Calculated properties

CsPPt (No. 187) by r²SCAN => mean atomic volume 27.4 Å³/atom
Be5Nb (No. 191) by GGA-PBE => mean atomic volume 9.5 Å³/atom
FMg3N3Zr (No. 221) by r²SCAN => mean atomic volume 10.9 Å³/atom
Ir2KSi2 (No. 139) by r²SCAN => mean atomic volume 18.5 Å³/atom
ScNb2AlC2 (P63/mmc) by r²SCAN => mean atomic volume 14.0 Å³/atom
Ba2Ta2O7 (Cmcm) by r2SCAN+rVV10 => mean atomic volume 14.5 Å³/atom
ThBe2Ge2 (I4/mmm) by GGA-PBEsol => mean atomic volume 16.1 Å³/atom
NaCuZrSe3 (Cmcm) by HSE => mean atomic volume 22.3 Å³/atom